Simulation summary

C (Fd-3m), As on C's site next to Mg on C's site, charge 0, spin 1/2, about C3v symmetry, nucleus: C with 4 C at 1.52 to 1.55 Å, 2.79 Å from the atom with the most spin, mean of 3 alike
functional: DD-PBE0 on HSE06 geometries
carbon-13 contact hyperfine coupling: 8.70 MHz
¹³C anisotropic hyperfine parameter b (A∥ = a + 2b): 1.76 MHz
spin-up minus spin-down electron count in the atom's Voronoi cell: 0.013 electrons

4H-SiC (P6_3mc, hexagonal), mercury substitutional on silicon (Hg_Si), 4H polytype, charge +1, spin 3/2, on the hexagonal site of Si, about C3v symmetry, nucleus: C with 4 Si at 1.88 to 1.89 Å, 2.87 Å from the atom with the most spin, mean of 6 alike
functional: DD-PBE0 on HSE06 geometries
carbon-13 contact hyperfine coupling: 3.49 MHz
¹³C anisotropic hyperfine parameter b (A∥ = a + 2b): 2.16 MHz
spin-up minus spin-down electron count in the atom's Voronoi cell: 0.058 electrons